Calculated properties

With r²SCAN, we obtain for tetragonal Ba<sub>2</sub>ScZn<sub>3</sub>Sn<sub>4</sub> in P-4m2 a theoretical band gap of 0.00 eV.
With HSE, we obtain for monoclinic KYb(BH<sub>4</sub>)<sub>4</sub> in C2/c a theoretical band gap of 4.36 eV.
Calculations on cubic K<sub>3</sub>IrH<sub>6</sub> in Fm-3m with HSE yield a theoretical band gap of 4.63 eV.
Calculations on triclinic K<sub>2</sub>Cu(SeO<sub>4</sub>)<sub>2</sub> in P-1 with HSE yield a theoretical band gap of 4.10 eV.
Calculations on tetragonal ScAl in P4/mmm with r²SCAN yield a theoretical band gap of 0.00 eV.
With HSE, we obtain for monoclinic RbRhF<sub>4</sub> in C2/c a theoretical band gap of 3.01 eV.
Calculations on triclinic C<sub>8</sub>H<sub>12</sub>CuN<sub>6</sub>O<sub>6</sub> in P-1 with HSE yield a theoretical band gap of 3.19 eV.
Calculations on RbHg3Br7 in C2/m with r2SCAN+rVV10 yield a theoretical band gap of 2.02 eV.
Calculations on orthorhombic Y<sub>7</sub>AgS<sub>5</sub> in Cmcm with HSE yield a theoretical band gap of 0.00 eV.
Calculations on Ba2SrSn2As4 in C2/m with r2SCAN+rVV10 yield a theoretical band gap of 0.00 eV.
With HSE, we obtain for orthorhombic CaMnOSe in Cmc2<sub>1</sub> a theoretical band gap of 3.25 eV.
With HSE, we obtain for monoclinic Ca<sub>2</sub>Ti<sub>6</sub>O<sub>11</sub>N<sub>2</sub> in Cm a theoretical band gap of 3.69 eV.